DFT results

Within DFT-PBEsol, Co3ZnGe2 [P6/mmm] is found to have a transverse speed of sound in a polycrystal of 3.188 km/s and an elastic Debye temperature of 445.6 K.
Within PET-OMat-S (machine-learned potential), Al4ScSb3P2 [P1] is found to have a transverse speed of sound in a polycrystal of 2.454 km/s and an elastic Debye temperature of 273.0 K.
Within DFT-PBEsol, LaLu3S4TeSe [P1] is found to have a transverse speed of sound in a polycrystal of 1.974 km/s and an elastic Debye temperature of 216.4 K.
Within PET-MAD-S 1.6 (machine-learned potential), Ga4AgCuAs2S4 [C222] is found to have a transverse speed of sound in a polycrystal of 2.505 km/s and an elastic Debye temperature of 301.6 K.
Within DFT-PBEsol, PbBaC4N4S4 [C2] is found to have a transverse speed of sound in a polycrystal of 1.721 km/s and an elastic Debye temperature of 212.1 K.
ordered Si0.5Ge0.5 [I212121] was studied in DFT (r2SCAN), where its transverse speed of sound in a polycrystal equals 4.010 km/s and its elastic Debye temperature equals 475.2 K.
LuTaS4 [P2/c] was studied in HSE03, where its transverse speed of sound in a polycrystal equals 2.266 km/s and its elastic Debye temperature equals 273.0 K.
Within DFT-PBEsol, Zn3CdS2Se2 [Amm2] is found to have a transverse speed of sound in a polycrystal of 2.282 km/s and an elastic Debye temperature of 271.4 K.